We ran B3LYP-D4/C-PCM with 12 explicit outer waters on [WO(C6H6O7)(OH)(H2O)] (solvent: water) (octahedral, doublet, ligand bound by 1 alcohol OH and 2 carboxyl O, protonated at carboxyl O and coordinated alcohol O; ligand, in any protonation state: citrate) and found that its mean bond length from W to the ligand's carboxyl O is 2.042 Å, its mean bond length from W to the ligand's alcohol OH is 2.335 Å, its mean bond length from W to oxo is 1.722 Å, its mean bond length from W to hydroxide is 1.948 Å, its mean bond length from W to water is 2.056 Å and its number of hydrogen bonds donated to the outer waters is 4.

We ran B3LYP-D4/C-PCM with 12 explicit outer waters on [WO(C2O4)(OH)(H2O)2] (solvent: water) (octahedral, doublet, ligand bound by 2 carboxyl O; ligand, in any protonation state: oxalate) and found that its mean bond length from W to the ligand's carboxyl O is 2.071 Å, its mean bond length from W to oxo is 1.720 Å, its mean bond length from W to hydroxide is 1.959 Å, its mean bond length from W to water is 2.168 Å, its number of hydrogen bonds donated to the outer waters is 5 and its number of hydrogen bonds accepted from the outer waters is 6.